crystal  system  theory  remark  result
reaction Ir(acac)3* → Ir(CH3C(O)CC(CH3)O)(acac)2* + H* on Ir(211) precovered with 5.5 H per nm²  1.82 nm² cell, acac: acetylacetonate  rev-vdW-DF2  -  stretched C-H bond length in the TS geometry (bond breaking) 1.65 Å; abs(ν_imag) at the TS, rigid slab 919 cm-1; net Bader charge of the adsorbate at the transition state -0.07 e; zero-point energy correction to the forward activation energy -0.22 eV
CH2CCH2 + O → CH2CCH + OH reaction with all species adsorbed on Pt(111)  -  rev-vdW-DF2  -  stretched C-H bond length in the TS geometry (bond breaking) 1.40 Å; transition-state H–O distance for the bond being formed 1.20 Å; abs(ν_imag) at the TS, rigid slab 1265 cm-1; net Bader charge of the adsorbate at the transition state -0.58 e; zero-point energy correction to the forward activation energy -0.15 eV
surface reaction CH3CH(CH3)NCHCH3_ads → CH3CH(CH3)NCCH3_ads + H_ads on CoSi2(110), Co/Si termination  -  rev-vdW-DF2  -  stretched C-H bond length in the TS geometry (bond breaking) 1.47 Å; abs(ν_imag) at the TS, rigid slab 717 cm-1; net Bader charge of the adsorbate at the transition state -1.19 e; zero-point energy correction to the forward activation energy -0.17 eV
loss of H from cyclo[CH2CHCHCHCHCH](a) to yield C6H6(a) + H(a) on Rh(100)  -  rev-vdW-DF2  the saddle is mainly another motion than the bond's breaking  stretched C-H bond length in the TS geometry (bond breaking) 1.22 Å; abs(ν_imag) at the TS, rigid slab 9 cm-1; net Bader charge of the adsorbate at the transition state -0.12 e; zero-point energy correction to the forward activation energy -0.07 eV
CH3CH2OH* → CH2CH2OH* + H* on Ru(0001) precovered with 0.6 cymene nm⁻²  1.59 nm² cell, cymene: p-cymene  rev-vdW-DF2  -  stretched C-H bond length in the TS geometry (bond breaking) 1.51 Å; abs(ν_imag) at the TS, rigid slab 956 cm-1; net Bader charge of the adsorbate at the transition state -0.16 e; zero-point energy correction to the forward activation energy -0.15 eV